First-principles data

formula & method & remark & energy of the segregated solute minus that at its most stable site in bulk W [eV] \\
\hline
grain-boundary diffusion of O in the bcc W Σ13 (510)[001] symmetric tilt boundary & r²SCAN & this method missed its lab check & -3.44 \\